Zr3WN6 (Cmc21)
functional: DD-r2SCANH with spin-orbit coupling
calculated bandgap: 2.68 eV

Ti47ReIn16 (Cm)
functional: PBEsol
calculated bandgap: 0.00 eV